1. In4AsS3 [I4/mmm]: r2SCAN E_form -0.51 eV per atom
2. Co5Al4Si [P4/mmm], (105) surface: r2SCAN E_vac − EF 4.86 eV
3. MgNi4O8 [R-3m]: spin-polarised G₀W₀@HSE06 (with r²SCAN+U's spin-orbit coupling added) splitting between majority- and minority-spin CBMs (HSE06-based G0W0, SOC included) 0.00 eV, Eg (HSE06+G0W0+SOC) 2.65 eV, onset of unoccupied d states measured from EC (G0W0+SOC, HSE06 starting point) 0.00 eV
4. AgAsF6 [Fm-3m]: HSE06 calculated minimum direct band gap 4.07 eV
5. Hf7ZrO16 [P1]: HSE06 calculated band gap Eg 5.93 eV
6. fergusonite YNbO4 [C2/c]: r2SCAN calculated density 5.53 g/cm3, energy above the convex hull of competing phases -113 meV/atom, atomisation energy per atom 7.12 eV per atom; vs observed: density = 5.57 g/cm³ (β-fergusonite, calculated from cell)
7. defect chalcopyrite manganese gallium sulfide: r2SCAN total magnetic moment per atom 0.00 μB/atom
8. Sr2Al3Si (strontium aluminum silicide) [Pmm2]: r2SCAN E_form -0.38 eV per atom
9. Mn3Ge2 (manganese germanide) [R-3m], (10-11) surface plane: r2SCAN E_vac − EF 4.30 eV
10. MgCo2Mn2O8 [Imm2], element: Co: PBEsol+U+V average U value from linear response theory 8.61 eV, average intersite interaction V with the ligands from linear-response theory 1.18 eV, d character of the VBM (PBEsol+U+V) 9 %
11. TiGeF6(111) surface [Fm-3m]: r2SCAN (remark: perhaps lowered by a distortion) surface energy γ 0.03 J m-2
12. BaSi7N10 [Pc]: r2SCAN E_form -1.34 eV per atom
13. Sc4Ir3 intermetallic [R-3], (02-21) surface plane: r2SCAN surface energy γ 1.60 J m-2
14. Mn5Co3 intermetallic [P4/mmm], (104) surface plane: r2SCAN E_vac − EF 4.35 eV
15. MnFe2Al3 intermetallic [P4/mmm]: PBEsol compression modulus 173 GPa
16. Rb2GeTeO6 [Imma]: r2SCAN compression modulus 129 GPa